Calculations on SrSc2O2 in P4/nmm with r2SCAN yield a mass per unit volume of 3.45 g/cc, a decomposition energy (negative if stable) of 76 meV per atom, a cohesive energy of 5.60 eV/atom and a DOS at E_F of 0.41 per eV per atom.
With r2SCAN, we obtain for FeCo₂Ga₄ in Cmmm, orthorhombic a mass per unit volume of 8.17 g/cc, a decomposition energy (negative if stable) of 57 meV per atom, a cohesive energy of 3.78 eV/atom and a DOS at E_F of 0.40 per eV per atom.
Calculations on Au2TaF3 in C2/c with r2SCAN yield a mass per unit volume of 10.95 g/cc, a decomposition energy (negative if stable) of 74 meV per atom, a cohesive energy of 4.93 eV/atom and a DOS at E_F of 0.18 per eV per atom.
Calculations on BaMgSb₂ in P-6m2, hexagonal with r2SCAN+rVV10 yield a mass per unit volume of 4.91 g/cc, a decomposition energy (negative if stable) of 232 meV per atom, a cohesive energy of 3.11 eV/atom and a DOS at E_F of 0.22 per eV per atom.
Calculations on Sr(VO)₂(PO₄)₂ in Fdd2, orthorhombic with r2SCAN+U yield a mass per unit volume of 3.96 g/cc and a decomposition energy (negative if stable) of -4 meV per atom.
Calculations on TiGa₃Si₂ in P4/mbm, tetragonal with r2SCAN yield a mass per unit volume of 5.18 g/cc, a decomposition energy (negative if stable) of 314 meV per atom, a cohesive energy of 3.72 eV/atom and a DOS at E_F of 0.33 per eV per atom.
With r2SCAN, we obtain for Ce₂Al₇ in Imma, orthorhombic a mass per unit volume of 4.27 g/cc, a decomposition energy (negative if stable) of 58 meV per atom, a cohesive energy of 4.03 eV/atom and a DOS at E_F of 0.72 per eV per atom.
With r2SCAN, we obtain for SrAg₅Bi₃ in P3, trigonal a mass per unit volume of 9.03 g/cc, a decomposition energy (negative if stable) of 45 meV per atom, a cohesive energy of 2.75 eV/atom and a DOS at E_F of 0.26 per eV per atom.
With r2SCAN+U, we obtain for La₂NiO₅ in C2/m, monoclinic a mass per unit volume of 6.05 g/cc and a decomposition energy (negative if stable) of 124 meV per atom.
With r2SCAN, we obtain for ScSi₃ in Pmma, orthorhombic a mass per unit volume of 2.81 g/cc, a decomposition energy (negative if stable) of 47 meV per atom, a cohesive energy of 4.90 eV/atom and a DOS at E_F of 0.28 per eV per atom.
With r2SCAN+D4, we obtain for VSe₂ in Pnnm, orthorhombic a mass per unit volume of 5.68 g/cc, a decomposition energy (negative if stable) of 43 meV per atom and a DOS at E_F of 0.04 per eV per atom.
With r2SCANh, we obtain for SrSm2O4 in Pnma a mass per unit volume of 6.97 g/cc and a decomposition energy (negative if stable) of 13 meV per atom.